Calculated properties

amorphous InGaZnO4 with a low mass density of 5.24 g cm⁻³, O atom (bonded to 2 In and 1 Ga; 2.87 Å from the defect) at an O vacancy holding two H (charge 0; as two H on metals; the missing O was bonded to 2 In and 2 Zn; nearest metals Zn at 2.1 Å, In at 2.2 Å, Zn at 2.6 Å, In at 3.2 Å and Ga at 3.4 Å) | LAK on r2SCAN geometries (remark: such values missed their lab check; a learned potential made the glass; includes a lasting rearrangement of the glass) | ¹⁷O QCC (C_Q) 5.28 MHz
amorphous In-Zn oxide (In:Zn = 1:3), O atom (bonded to 4 Zn at 1.92 to 2.17 Å), defect-free, quenched sample 1 | LAK on r2SCAN geometries (remark: such values missed their lab check; a learned potential made the glass) | ¹⁷O QCC (C_Q) -2.09 MHz
non-crystalline In–Ga–Zn oxide with [In]:[Ga]:[Zn] = 3:1:2, O atom (bonded to 1 In, 1 Ga and 2 Zn; 3.94 Å from the defect) at an O vacancy holding one H (charge -1; as H on metal; the missing O was bonded to 4 In; nearest metals In at 1.9 Å, In at 2.0 Å, In at 2.3 Å, In at 2.3 Å and Ga at 3.5 Å) | r2SCAN (remark: such values missed their lab check; a learned potential made the glass; metals trap two of the electrons, and in HSE06 such forms are almost never as stable as charge +1) | ¹⁷O QCC (C_Q) -2.45 MHz | EFG asymmetry parameter η 0.10